Simulation summary

formula  case  method  remark  Ω_rel at q = 0 [Å³]  rate of change of formation energy with (001) in-plane biaxial tensile strain at charge 0 [meV/%]  lowest slope of formation energy vs. tensile strain among defect orientations, uniaxial stress along [100], charge 0 [meV/%]  strain derivative of the defect formation energy for uniaxial stress along [100] (tensile strain positive), charge state 0, maximum over defect orientations [meV/%]
hafnon (HfSiO₄)  (F_O + B_Si) complex, in its lowest form at each charge  HSE  not checked against measurements  -3.9  42  -14  54